Calculations on Rb2BeH4 (Pnma) with HSE06 yield a calculated energy gap of 5.78 eV.